{"compound": "CoMn", "space_group": "P4/mmm", "method": "r2SCAN", "DOS near E_F (about ±0.4 eV) [states/eV per atom]": 1.004, "spin polarization ratio near the Fermi energy [%]": -68.19, "max. atomic spin moment m_s [μB]": 3.678}
{"compound": "Zr4TiV3As4", "space_group": "C2/m", "method": "PBEsol", "DOS near E_F (about ±0.4 eV) [states/eV per atom]": 0.562, "G_VRH [GPa]": 81.45, "isotropic Young's modulus in the Voigt–Reuss–Hill (VRH) scheme [GPa]": 209.7, "highest Γ-point phonon frequency of the simulation cell [cm⁻¹]": 337.9, "formation energy referenced to the I4/mmm phases of ZrTiAs and ZrVAs [meV atom⁻¹]": -6.316, "ν_H": 0.287}